Calculated properties

| crystal | space group | case | method | remark | result |
|---|---|---|---|---|---|
| RuAg2SOF4 | Cm | - | r2SCAN+rVV10 | doubtful | hole mass (harmonic mean over directions) 0.887 m_e |
| TaRh2 | I4_1/amd | (101) surface plane, 7.6 Å thin film | r2SCAN meta-GGA | - | mean distance to the nearest neighbour 2.571 Å; distance between the film's outermost nuclei 6.559 Å; shortest distance between two atoms 2.464 Å |